[ωB97X-D3(BJ) (ωB97X-V for some structures)] gas-phase ligand-exchange reaction WCl₆ + Zn(C₂H₅)₂ → W(C₂H₅)Cl₅ + Zn(C₂H₅)Cl: entropy of activation at 298 K with respect to the free reactants (singlet channel, 1 bar standard state) = -169.0 J/(mol K), zero-point energy of the singlet transition state relative to the separated reactants = 1.4 kJ/mol
[ωB97X-D3(BJ)] bimolecular gas-phase insertion step SiH₂ + Si(CH₃)₄ → CH₃SiH₂Si(CH₃)₂CH₃: entropy of activation at 298 K with respect to the free reactants (singlet channel, 1 bar standard state) = -153.7 J/(mol K), zero-point energy of the singlet transition state relative to the separated reactants = 13.2 kJ/mol
[ωB97X-D3(BJ)] the gas-phase addition MoO2I2 + CH3OH → MoO(CH3O)(OH)I2: entropy of activation at 298 K with respect to the free reactants (singlet channel, 1 bar standard state) = -164.3 J/(mol K), zero-point energy of the singlet transition state relative to the separated reactants = -5.9 kJ/mol
[ωB97X-D3(BJ)] the gas-phase ligand exchange SiCl4 + Zn(C2H5)2 → SiCl3CH2CH3 + Zn(C2H5)Cl: entropy of activation at 298 K with respect to the free reactants (singlet channel, 1 bar standard state) = -176.0 J/(mol K), zero-point energy of the singlet transition state relative to the separated reactants = 3.1 kJ/mol
[ωB97X-D3(BJ)] gas-phase proton-transfer reaction Zn(C₂H₅)₂ + HI → Zn(C₂H₅)I + C₂H₆: entropy of activation at 298 K with respect to the free reactants (singlet channel, 1 bar standard state) = -141.3 J/(mol K), zero-point energy of the singlet transition state relative to the separated reactants = 0.9 kJ/mol
[ωB97X-D3(BJ)] gas-phase reaction C6H5NH2 + Si(OH)(OSiH3)3 → H2O + Si(OSiH3)3(NHC6H5), second reactant: a molecular model of a lone silanol; surface modeled: silica: entropy of activation at 298 K with respect to the free reactants (singlet channel, 1 bar standard state) = -237.3 J/(mol K), zero-point energy of the singlet transition state relative to the separated reactants = 0.0 kJ/mol
[ωB97X-D3(BJ)] the gas-phase protolysis Rh(cod)Cp + HCl → Rh(cod)Cl + CpH, cod: 1,5-cyclooctadiene: entropy of activation at 298 K with respect to the free reactants (singlet channel, 1 bar standard state) = -148.7 J/(mol K), zero-point energy of the singlet transition state relative to the separated reactants = 4.3 kJ/mol
[ωB97X-D3(BJ)] gas-phase abstraction Rh(MeCp)(chd) + H → Rh(cyclo[C(CH2)CHCHCHCH])(chd) + H2, chd: 1,3-cyclohexadiene: S(TS) − S(separated reactants) at 298 K and 1 bar on the doublet spin surface = -103.7 J/(mol K), zero-point energy of the doublet transition state relative to the separated reactants = -6.6 kJ/mol
[ωB97X-D3(BJ)] the gas-phase reaction HCl + Si(NH2)3 → H + SiCl(NH2)3, second reactant: a molecular model of a K centre, which is a threefold Si with an unpaired electron; surface modeled: silicon nitride: S(TS) − S(separated reactants) at 298 K and 1 bar on the doublet spin surface = -138.9 J/(mol K), zero-point energy of the doublet transition state relative to the separated reactants = -2.6 kJ/mol
[ωB97X-D3(BJ)] gas-phase reaction HfI4 + Si(OH)(OSiH3)3 → Hf(OH)I3 + SiI(OSiH3)3, second reactant: a molecular model of a lone silanol; surface modeled: silica (remark: another of the model's groups binds in the highest saddle, which may lie too low): entropy of activation at 298 K with respect to the free reactants (singlet channel, 1 bar standard state) = -243.6 J/(mol K), zero-point energy of the singlet transition state relative to the separated reactants = 7.4 kJ/mol
[ωB97X-D3(BJ)] gas-phase oxygen transfer Ir(acac)(CO) + N2O → IrO(acac)(CO) + N2, acac: acetylacetonate: entropy of activation at 298 K with respect to the free reactants (singlet channel, 1 bar standard state) = -159.0 J/(mol K), zero-point energy of the singlet transition state relative to the separated reactants = -2.4 kJ/mol
[ωB97X-D3(BJ)] gas-phase reaction HfI4 + Si(OH)3(Si(OH)3) → Hf(Si(OH)3)I3 + SiI(OH)3, second reactant: a molecular model of an oxygen vacancy, which is an Si-Si bond; surface modeled: silica (remark: another of the model's groups binds in the highest saddle, which may lie too low): entropy of activation at 298 K with respect to the free reactants (singlet channel, 1 bar standard state) = -203.9 J/(mol K), zero-point energy of the singlet transition state relative to the separated reactants = 3.1 kJ/mol